Q: What does DFT-PBEsol give for Ag_5 on TiN(111):O, with O in all sites of the next N layer (lowest-energy isomer identified, without surface reaction) (remark: the same calculation in r2SCAN+rVV10 missed its lab check; an idealized termination)?
A: The binding energy per atom against isolated adatoms (positive if bound) is 0.75 eV, the energy to detach one atom as an isolated adatom is 0.92 eV, the energy per atom relative to the bulk metal is 1.24 eV, the binding energy per atom against free atoms (positive if bound) is 1.85 eV and the energy to split into adsorbed clusters of 3 and 2 atoms is 1.43 eV.

Task: estimate the HSE06 on r2SCAN geometries result for an In atom (bonded to 4 O and 1 H; to 5 O without the defect; 1.95 Å from the defect) at an O vacancy holding one H (charge +1; as H on metal; the missing O was bonded to 2 In and 1 Zn; nearest metals Zn at 1.9 Å, In at 2.1 Å, In at 2.3 Å, Ga at 3.2 Å and Ga at 3.3 Å) in a-InGaZnO4 model prepared by cooling at 270 K/ps (remark: such values missed their lab check, which had only other elements; a learned potential made the glass).
Answer: quadrupole coupling C_Q of ¹¹⁵In -179 MHz